{"compound": "Mo₀.₂₃₈Hf₀.₇₆₂S₂", "space_group": "No. 164", "system": "random alloy", "method": "r2SCAN+rVV10", "mixing energy [meV/atom]": 35.6, "interaction parameter [eV per shared site]": 0.589, "net spin moment [μB/atom]": 0.10, "density [g/cm³]": 5.75, "volume above Vegard's law [%]": 1.0}
{"compound": "indium oxide", "system": "vacancy-assisted diffusion of substitutional B on In sites, bixbyite, triply negative", "method": "RPA+ on HSE06's orbitals", "remark": "this method missed its lab check", "migration barrier (in all three dimensions) [eV]": 2.30}
{"compound": "ErRh3Si2", "space_group": "Imma", "system": "(110) surface, ending in half a plane of Rh over Si", "method": "DFT (r2SCAN)", "outer atoms move out from slab middle (Rh) [Å]": -0.27}
{"compound": "SrGe₀.₇₅Nb₀.₂₅O₃", "space_group": "No. 221", "system": "random alloy", "method": "DFT (r2SCAN)", "mixing energy [meV/atom]": -1.3, "interaction parameter [eV per shared site]": -0.034, "density [g/cm³]": 5.90, "volume above Vegard's law [%]": 4.3}
{"compound": "TiSi₂O₆", "space_group": "No. 15", "system": "vacant O site, at (0.14, 0.49, 0.96), Wyckoff 8f, defect E_form minimized over allowed chemical potentials", "method": "r2SCAN with HSE06 band edges", "formation energy with Fermi level in mid gap [eV]": -0.55}
{"compound": "InLiK₂As₂", "space_group": "No. 64", "system": "antisite Li on the K sublattice, at (0, 0.17, 0.73), Wyckoff 8f, defect E_form minimized over allowed chemical potentials", "method": "r2SCAN+rVV10 with HSE06 band edges", "formation energy with Fermi level in mid gap [eV]": 0.33}
{"compound": "Bi₂GdO₄Cl", "space_group": "No. 123", "system": "neutral vacant Bi site, bismuth chemical potential at its upper limit", "method": "DFT (r2SCAN)", "unrelaxed formation energy [eV]": 8.47, "change of net moment [μB]": 1}
{"compound": "lithium niobite (LiNbO₂)", "system": "neutral vacant Nb site, niobium chemical potential at its upper limit", "method": "DFT (r2SCAN)", "formation energy [eV]": 3.8}
{"compound": "zinc-blende GaAs", "space_group": "F-43m", "system": "N on As's site next to a vacancy of Ga", "method": "hybrid DFT (HSE06)", "net spin moment (charge -2) [μB]": 1, "net spin moment (charge -3) [μB]": 0}
{"compound": "NdCsTe₂(0001)", "space_group": "No. 166", "system": "outermost layer half a layer of Cs, subsurface Te, from the bulk band edges", "method": "r2SCAN+rVV10", "remark": "4f levels left out", "electron affinity [eV]": 0.4}
{"compound": "LaPt₀.₂₅Cu₀.₇₅Ge₂", "space_group": "No. 63", "system": "random alloy", "method": "DFT (r2SCAN)", "mixing energy [meV/atom]": 3.9, "interaction parameter [eV per shared site]": 0.084, "density [g/cm³]": 7.75, "volume above Vegard's law [%]": 0.0}
{"compound": "BaSi2-type barium digermanide(001)", "system": "outermost layer Ba, subsurface 2 Ge", "method": "DFT (r2SCAN)", "surface energy [J/m2]": 0.5}
{"compound": "LuRu3O9", "space_group": "P21/m", "system": "(001) surface, ending in O over 2 Ru, from the bulk band edges", "method": "hybrid DFT (HSE06)", "electron affinity [eV]": 5.0}
{"compound": "2H-CuYO₂", "space_group": "No. 194", "system": "Mg incorporated on the Cu sublattice", "method": "r2SCAN with HSE06 band edges", "transition level above valence band (+1/0) [eV]": 2.51, "transition level below conduction band (+1/0) [eV]": 1.44, "transition level above valence band (0/-1) [eV]": 2.60, "transition level below conduction band (0/-1) [eV]": 1.35, "transition level above valence band (-1/-3) [eV]": 3.43, "transition level below conduction band (-1/-3) [eV]": 0.52}
{"compound": "GaAlN2", "space_group": "I-42d", "system": "(102) surface, ending in GaAlN2 over GaAlN2", "method": "DFT (r2SCAN)", "surface energy [J/m2]": 2.3}
{"compound": "Li₂KAsSe₄", "space_group": "No. 121", "system": "antisite As on the Li sublattice, optimal growth conditions for forming the defect", "method": "r2SCAN+rVV10 with HSE06 band edges", "remark": "further charges may be stable", "formation energy with Fermi level at valence band top (charge +2) [eV]": -0.19, "formation energy with Fermi level at valence band top (charge +1) [eV]": 0.60, "formation energy with Fermi level at valence band top (charge 0) [eV]": 1.59}
{"compound": "zinc selenide", "system": "interstitial Ge (Geᵢ) diffusion, net charge 0", "method": "hybrid DFT (HSE06)", "remark": "this method missed its lab check", "migration barrier (in all three dimensions) [eV]": 0.55}
{"compound": "monoclinic zirconia", "system": "complex formed by Sr incorporated on the Zr sublattice and Mg incorporated on the Zr sublattice", "method": "DFT (r2SCAN)", "metastable transition level above valence band (-3/-4) [eV]": 1.47}
{"compound": "Y₂K₅Si₄O₁₃F", "space_group": "No. 11", "system": "antisite O on the F sublattice", "method": "r2SCAN with HSE06 band edges", "remark": "further charges may be stable", "unpaired electrons (charge 0)": 1, "unpaired electrons (charge -1)": 0.00}
{"compound": "o-hafnium oxide", "space_group": "No. 29", "system": "complex formed by a vacant O site and Y incorporated on the Hf sublattice", "method": "hybrid DFT (HSE06)", "transition level above valence band (-1/-3) [eV]": 5.47, "transition level below conduction band (-1/-3) [eV]": 0.61}
{"compound": "AlCd₂AgTe₄(101)", "space_group": "No. 121", "system": "outermost layer half a layer of Ag, subsurface Te, from the bulk band edges", "method": "hybrid DFT (HSE06)", "electron affinity [eV]": 3.8}
{"compound": "BaNO₃Cl", "space_group": "No. 62", "system": "Y incorporated on the Ba sublattice", "method": "hybrid DFT (HSE06)", "remark": "further charges may be stable", "transition level above valence band (+1/-1) [eV]": 3.67, "transition level below conduction band (+1/-1) [eV]": 1.23}
{"compound": "La2PtCu", "space_group": "Pmc21", "system": "(100) surface, ending in LaPt over LaCu and, on the other side, ending in LaCu over LaPt", "method": "DFT (r2SCAN)", "mean surface energy [J/m²]": 1.00, "mean tensile surface stress averaged over directions [N/m]": 1.0}
{"compound": "MoTe₂O₇(001)", "space_group": "No. 14", "system": "outermost layer O, subsurface MoO₂, from the bulk band edges", "method": "hybrid DFT (HSE06)", "electron affinity [eV]": 4.5}
{"compound": "SnY₂Se₄(100)", "space_group": "No. 12", "system": "outermost layer half a layer of Sn, subsurface Se", "method": "r2SCAN+rVV10", "surface energy [J/m2]": 0.2}
{"compound": "Cr0.5Nb1.5B3", "space_group": "Cmcm", "system": "random alloy", "method": "DFT (r2SCAN)", "mean sizes of spin moments in atomic spheres (Cr) [μB]": 2.07}
{"compound": "Ca2CoWO6", "space_group": "P21/c", "system": "(10-1) surface, ending in O over O, from the bulk band edges", "method": "r2SCAN+U", "ionization energy [eV]": 6.4}
{"compound": "V₂SnSrO₈", "space_group": "No. 15", "system": "vacant Sr site, optimal growth conditions for forming the defect", "method": "r2SCAN with HSE06 band edges", "remark": "further charges may be stable", "formation energy with Fermi level in mid gap [eV]": 2.54}
{"compound": "La₄SiO₈", "space_group": "No. 62", "system": "Cr incorporated on the La sublattice, Wyckoff site 4c, atomic coordinates 0.01, 0.25, 0.01", "method": "r2SCAN with HSE06 band edges", "unpaired electrons (charge +3)": 0.00, "unpaired electrons (charge +2)": 1, "unpaired electrons (charge +1)": 2, "unpaired electrons (charge 0)": 3, "unpaired electrons (charge -1)": 4}
{"compound": "barium pentafluoroaluminate(001)", "space_group": "No. 19", "system": "outermost layer 2 F, subsurface Ba", "method": "DFT (r2SCAN)", "surface energy [J/m2]": 0.4}
{"compound": "rhombohedral yttrium oxyfluoride(011̄2)", "system": "outermost layer OF, subsurface Y", "method": "DFT (r2SCAN)", "surface energy [J/m2]": 0.8}
{"compound": "ScSr₃P₃", "space_group": "No. 14", "system": "Mg incorporated on the Sc sublattice", "method": "r2SCAN+rVV10 with HSE06 band edges", "transition level above valence band (+3/0) [eV]": 0.30, "transition level below conduction band (+3/0) [eV]": 2.05, "transition level above valence band (0/-1) [eV]": 0.58, "transition level below conduction band (0/-1) [eV]": 1.76}